Calculated properties

When Ag3 Cl2 I2 Na1 (No. 5) is calculated with DFT-PBEsol, the mean distance from the Ag site to its 2 nearest neighbours is 2.582 Å.